compound, symmetry, case, measured, theory, remark, result
Al1 In2 Sb3, #156, +1% uniaxial strain parallel to [112̄0], -, GW (G₀W₀@PBE), "doubtful: the step to a band edge, which was taken from another method's bands, may not hold here", computed band gap 0.90 eV
α-mercuric iodide, -, -, "band gap 2.1 eV (tetragonal (red), single crystal)", GW (G₀W₀@PBE), -, computed band gap 1.88 eV
rock-salt chromium nitride, -, -, "density 6.1 g/cm³ (NaCl type, X-ray density, X-ray powder diffraction), a = 4.15 Å (cubic, 298 K)", DFT-PBE, not the ground state, density 6.116 g/cm³; mean distance to the nearest neighbour 2.077 Å; lattice constant a 4.154 Å; mean distance from the Cr site to its 6 nearest neighbours 2.077 Å
wurtzite magnesium telluride, -, -, "band gap 3.49 eV (β, wurtzite, direct)", HSE03, -, computed band gap 3.08 eV
Mo1 S4 Sn1, #10, -, -, r2SCAN+rVV10, -, lowest optical phonon at the zone centre (negative if imaginary) -75.96 cm⁻¹
C1 Ge1 Si1 Sn1, #156, -, -, DFT (LDA), -, density of states within about 0.4 eV of the Fermi level 0.186 states/eV per atom
RuNi2Al, Fm-3m, -, -, DFT (LDA), -, net magnetic moment 0.23 μB per atom
N6 Nb2 Ta1 V3, #6, -2% uniaxial strain parallel to [010], -, DFT-PBEsol, -, volume 9.5 Å³ per atom
Ba1 Hf2 O6 Pb1, #123, "biaxial ε_∥ = +1.6%, (001) plane", -, DFT-PBE, -, computed smallest direct gap 3.668 eV
As2 Ca1 Pd2, #139, +3% biaxial (001) strain at constant perpendicular cell length, -, SevenNet-l3i5 (machine-learned potential), without LO-TO splitting, highest zone-center phonon frequency 206 cm⁻¹
NiAs-type MnSe, P63/mmc, -0.5% uniaxial strain along [1-100], -, DFT-PBEsol, -, largest spin moment on one atom 3.912 μB
3R-silver indium oxide, -, -, -, DFT-r2SCAN, -, lowest optical phonon at the zone centre (negative if imaginary) 81.74 cm⁻¹
Ag1 Au2 Sn1, #187, "biaxial ε_∥ = -2%, (0001) plane", -, DFT (LDA), -, lattice constant a 4.081 Å; lattice constant c 5.644 Å; density 12.66 g/cm³; mean distance to the nearest neighbour 2.740 Å; shortest distance from Sn to its first shell of neighbours 2.760 Å; longest distance from Sn to its first shell of neighbours 2.760 Å
MgZn2O3, P-3m1, +3% biaxial strain in the (0001) plane, -, PBE+D3(BJ), -, volume 10.1 Å³ per atom
B2 AlPd, Pm-3m, -0.8% uniaxial strain along [110], -, DFT-PBEsol, -, volume 14.1 Å³ per atom
In2S, Pn-3m, -, -, PBEsol+D3, -, density of states within about 0.2 eV of the Fermi level 1.140 states/eV per atom
Pt1 W1, #65, constrained to the WAg lattice, -, DFT-PBE, -, mean distance to the nearest neighbour 2.704 Å; mean distance from the Pt site to its 14 nearest neighbours 2.993 Å
O6 Sn3 Zr1, #123, constrained to the TiSn₃O₆ lattice, -, DFT (LDA), -, computed smallest direct gap 1.694 eV
S4 Ta1 W1, #187, "biaxial ε_∥ = +0.5%, (0001) plane", -, DFT-PBE, -, density of states within about 0.2 eV of the Fermi level 0.387 states/eV per atom
TaCr2, P63/mmc, at 20 GPa, -, DFT-PBEsol, -, density of states within about 0.4 eV of the Fermi level 0.914 states/eV per atom
manganese(III) sulfide, #167, -, -, PET-OMat-S (machine-learned potential), -, formation energy -0.58 eV per atom
CuPt-ordered InGaSb₂, -, -, "Ga0.5In0.5Sb (alloy, F-43m): band gap 0.34 eV", LDA (VWN), -, computed band gap 0.00 eV
Al8 S3 Se5, #156, -, -, PET-OMat-S+D3(BJ) (machine-learned potential), -, elastic constant C44 8.94 GPa; Poisson's ratio (Hill average) 0.246
Cd4 S2 Se1 Te1, #12, -, -, MACE-MPA-0 (machine-learned potential), -, formation energy -0.43 eV per atom